Q: What does DFT-r2SCAN give for W2MoGeSi5 (Cm)?
A: The volume per atom is 13.7 Å³ per atom.

Task: estimate the PBE+D3(BJ) result for W2Mo2Se3Te5 (Pm) (+0.5% uniaxial strain along [010]).
Answer: volume per atom 22.7 Å³ per atom

Q: What does EAM (force field) give for TiTaCo6 (P4/mmm) (+4.5% biaxial strain in the (100) plane, other dimensions held)?
A: The elastic strain energy is 54.58 meV/atom and the average in-plane stress (σxx + σyy)/2 (tensile > 0) is 14.04 GPa.

Q: What does SevenNet-0+D3(BJ) (machine-learned potential) give for Al1 Cu2 In1 O4 (Imm2) (under biaxial strain of +1% in the (100) plane)?
A: The volume per atom is 12.1 Å³ per atom.

Q: What does DFT (LDA) give for YInN2 (P-3m1) (remark: doubtful: it includes the strain energy of another functional's geometry)?
A: The formation energy from the elements is -1.06 eV per atom.

Task: estimate the DFT-PBE result for Bi1 Ga1 Pt2 (Pmmn) (under biaxial strain of -1% in the (001) plane).
Answer: calculated bandgap energy 0.00 eV

Q: What does rSCAN give for Ac2 Sn1 Zn1 (Fm-3m) (+1% biaxial strain parallel to (001), zero out-of-plane strain)?
A: The near-Fermi-level density of states (DOS, window half-width ≈ 0.2 eV) is 0.816 states/eV per atom and the ⟨vF⟩ is 3.954 10⁵ m/s.

Task: estimate the PBE+D3(BJ) result for Al1 As4 B3 (Imm2).
Answer: volume per atom 19.3 Å³ per atom

Task: estimate the rev-vdW-DF2 result for Ge4 S1 Sn1 Te4 (R3m) (uniaxial strain ε = +1.5% along [11-20]) (remark: doubtful).
Answer: harmonic mean of the directional hole effective masses 0.136 m_e

Q: What does DFT-r2SCAN give for B5 In1 P2 Sb4 (P3m1)?
A: The formation energy from the elements is 0.22 eV per atom.

Q: What does SevenNet-0 (machine-learned potential) give for a 2D slab of Pt1 S4 Zr1 (+1% in-plane uniaxial strain perpendicular to the shortest lattice vector) (remark: without LO-TO splitting)?
A: The highest-frequency Γ mode without LO–TO splitting is 317 cm^-1.

Q: What does DFT (LDA) give for Ge3Si3N8 (Imm2) (+1.5% biaxial strain in the (001) plane)?
A: The lowest optical phonon frequency at Γ (imaginary shown as negative) is 180.6 cm^-1, the average high-frequency dielectric constant is 6.012 and the zero-frequency electronic refractive index (directional average) is 2.452.

Task: estimate the DFT-r2SCAN result for Sr3ZrHfTiO9 (Amm2) (at 3 GPa).
Answer: calculated bandgap energy 3.08 eV

Q: What does MACE-MPA-0 (machine-learned potential) give for Cd1 Hg1 S1 Se1 (R3m) (uniaxial strain ε = -1.5% along [0001])?
A: The lowest optical phonon frequency at Γ (imaginary shown as negative) is 25.28 cm^-1.

Q: What does DFT-r2SCAN give for Cr1 Mo1 O6 (Amm2) (under biaxial strain of -0.75% in the (001) plane)?
A: The harmonic mean of the directional hole effective masses is 1.528 m_e, the elastic strain energy is 0.952 meV/atom and the average in-plane stress (σxx + σyy)/2 (tensile > 0) is -1.294 GPa.

Task: estimate the DFT-PBEsol result for Mn2FeNi5 (Pmmm).
Answer: volume per atom 10.8 Å³ per atom